First-principles data

We ran HSE06 hybrid DFT on O on N's site next to a vacancy of N in β-Si3N4 [P63/m] (charge +1, spin 1/2, on the N site with 3 Si at a mean 1.73 Å and the N site with 3 Si at a mean 1.74 Å, about Cs symmetry, nucleus: N with 3 Si at 1.75 to 1.77 Å, 3.89 Å from the atom with the most spin) (remark: this charge is never the stable one) and found that its isotropic part of the nitrogen-14 hyperfine tensor is 2.73 MHz, its ¹⁴N dipolar HFCC A_dip (A∥ = A_iso + 2A_dip) is 0.30 MHz, its e²Qq/h (¹⁴N) is -2.55 MHz, its quadrupolar asymmetry parameter ηQ is 0.29, its local spin population from Voronoi analysis is 0.003 electrons and its Ns↑ − Ns↓ in the atom's PAW sphere is 0.001 electrons.